Simulation summary

FeMnCdPb (space group No. 99) | SevenNet-l3i5 (machine-learned potential) | volume 18.3 Å³/atom
Co₂ZrSi₂ (space group No. 139) | DFT-PBEsol | volume 13.2 Å³/atom